Rh2CoSe6 [C2/m] by HSE => calculated band-gap energy 0.00 eV
Ge3Sn2Pb3 [Fmm2, #42] by r²SCAN => ΔHf 0.17 eV atom⁻¹
Hf3Zn3N [Fd-3m, #227], Co dopant on a Zn site (12-fold site), substituted fraction x = 1/12 by AM05 (remark: doubtful: it includes the strain energy of another functional's geometry) => energy of substitution -0.07 eV
Zr3GeN2 [P6_3/mmc, #194] by GGA-PBEsol => D(E) averaged from about 0.4 eV below to about 0.4 eV above EF 0.339 states/eV per atom
GeBi2Se4 [R-3m, #166], two-dimensional crystal, 1 layer thick by TASK => conduction band minimum below the vacuum level 4.31 eV
CaSiN2 (calcium silicon nitride) [I-42d, #122] by r2SCAN+D3(BJ)-ATM => conduction-band effective mass 1.36 m_e
In6P2As3Sb [P-4m2] by GGA-PBEsol => calculated HOMO-LUMO energy gap ΔEHL 0.000 eV
TiVC2(11-20) surface [P6_3/mmc, #194], slab thickness = 7.4 Å by HSE => spin polarisation in the vicinity of the Fermi level 64.57 %, max. atomic spin moment ms 1.210 μB
Sc2HfZrIr2Co2 [P-4m2] by r²SCAN (remark: doubtful: it includes the strain energy of another functional's geometry) => mixing energy relative to ScHfIrCo and ScZrIrCo in the F-43m structure 100.3 meV atom⁻¹
Nb3Mo13 [Pm-3m], neutral Nb vacancy, 32-atom cell, Mo-rich by r2SCAN+D3(BJ) => E_f 3.95 eV
Cd4SeSTe2 [I-4, #82] by DFT-LDA => calculated band-gap energy 0.36 eV
AgNO3 (silver nitrate) [P2_12_12, #18], (001) slab, slab thickness = 15.3 Å by HSE => mean nearest-neighbour distance 1.479 Å, z_max − z_min of the slab's atomic positions 14.36 Å, smallest interatomic separation 1.235 Å
In6Ga2Bi(010) surface [C2/m, #12], slab thickness = 4.7 Å by GGA-PBEsol => mean nearest-neighbour distance 2.899 Å, z_max − z_min of the slab's atomic positions 3.134 Å, smallest interatomic separation 2.824 Å
Ge2SSe3 [P-1] by r2SCAN+D3(BJ) (remark: doubtful: it includes the strain energy of another functional's geometry) => ΔHf -0.21 eV atom⁻¹
Sc2V2Ge2N [I4/mmm, #139] by r2SCAN+D3(BJ)-ATM (remark: doubtful: the cell's symmetry or starting geometry may have kept it from a lower structure) => D(E) averaged from about 0.4 eV below to about 0.4 eV above EF 0.778 states/eV per atom
HfTiWGe6 [P2, #3], neutral Ti on the W site, calculated in a cell of 36 atoms by GGA-PBEsol => D(E) averaged from about 0.4 eV below to about 0.4 eV above EF 0.323 states/eV per atom
Na2ThAs2 [P-3m1], (10-11) surface, 10.3 Å film by HSE => conduction band minimum below the vacuum level 4.23 eV
SrY4Rh5(110) surface [P4/mmm, #123], slab thickness = 9.6 Å by r2SCAN+SOC => WF 3.40 eV
La2Y2Zn3Ga [R3m] by DFT-LDA => D(E) averaged from about 0.4 eV below to about 0.4 eV above EF 0.912 states/eV per atom
Ti3Pd [Pm-3n, #223], vanadium dopant on a Ti site, substituted fraction x = 1/24 by HSE => D(E) averaged from about 0.4 eV below to about 0.4 eV above EF 0.817 states/eV per atom
WMoSeTe3 [Pmm2, #25], Br dopant on a Te site (site 1 of 3), substituted fraction x = 1/12 by SevenNet-0 (machine-learned potential) (remark: doubtful: it includes the strain energy of another functional's geometry) => energy of substitution 0.17 eV
LiMnSb [P4/nmm, #129], Sn dopant on a Sb site, substituted fraction x = 1/8 by SOGGA (remark: doubtful: it includes the strain energy of another functional's geometry) => energy of substitution 1.01 eV
chalcopyrite AgInSe2 [I-42d], Tl substituting for In, 1 in 8 by HSE => calculated maximum bandgap in the neighbourhood of the Fermi energy 0.772 eV, calculated HOMO-LUMO energy gap ΔEHL 0.772 eV [observed: undoped AgInSe2 (chalcopyrite, I-42d): band gap = 1.24 eV (direct)]
PtPd9Au2 [P4/mmm, #123], neutral Pd vacancy (site 1 of 4), 24-atom cell, chemical potentials of the pure elements by TM (remark: doubtful: it includes the strain energy of another functional's geometry) => E_f 1.63 eV
Co4Pt5Ni [P4/mmm, #123] by GAM => calculated band-gap energy 0.00 eV
Ca2AgGaN [P21/m], (001) surface, 7.4 Å film by GGA-PBEsol => specific surface energy 0.59 J/m2
Zr2AuAl2(100) surface [P4/mbm, #127], slab thickness = 16.4 Å by HISS+SOC => D(E) averaged from about 0.2 eV below to about 0.2 eV above EF 0.292 states/eV per atom
NaBaScSi2O7 [P2_1/m, #11], neutral O vacancy (site 4 of 5), calculated in a cell of 24 atoms by HSE => calculated maximum bandgap in the neighbourhood of the Fermi energy 3.927 eV, calculated HOMO-LUMO energy gap ΔEHL 3.927 eV
NaLiNb2Se4 [P-3m1] by GGA-PBEsol => ΘD (elastic) 350.7 K
SrCa5Zn4(110) surface [P4/mmm, #123], slab thickness = 10.4 Å by r²SCAN => WF 2.93 eV
Ti5Si [Cmmm, #65] by r²SCAN => a-axis length 3.908 Å, unit-cell edge length b 12.98 Å, c 3.814 Å, D_calc 4.591 g cm⁻³, mean nearest-neighbour distance 2.732 Å, mean separation ⟨d⟩ between silicon and its 12 closest neighbors 2.816 Å
Nb4WSi3(101) surface [I4/mcm, #140], slab thickness = 4.5 Å by HISS (remark: doubtful: it includes the strain energy of another functional's geometry) => specific surface energy 2.54 J/m2